First-principles data

a-InGaZnO₄ obtained at a quenching rate of 270 K ps⁻¹, O atom (bonded to 2 Ga and 1 Zn at 1.84 to 1.95 Å), defect-free, quenched sample 3; r2SCAN with semicore states (remark: such values missed their lab check; a learned potential made the glass); electric quadrupole coupling constant C_Q of the O-17 nucleus 4.12 MHz